First-principles data

tetragonal CrNi7 (P4/mmm, No. 123)
functional: PET-OMat-S (machine-learned potential)
single-crystal elastic constant C44: 132.1 GPa
Poisson's ratio (Hill): 0.292
polycrystalline longitudinal sound velocity: 5.951 km s⁻¹
polycrystalline transverse sound velocity: 3.225 km s⁻¹
Debye temperature Θ_D from the average sound velocity: 484.1 K

tetragonal Mg4LaGe3 (P4/mmm, No. 123)
functional: DFT-HSE06
single-crystal elastic constant C44: 30.18 GPa
Poisson's ratio (Hill): 0.245
polycrystalline longitudinal sound velocity: 5.043 km s⁻¹
polycrystalline transverse sound velocity: 2.930 km s⁻¹
Debye temperature Θ_D from the average sound velocity: 345.4 K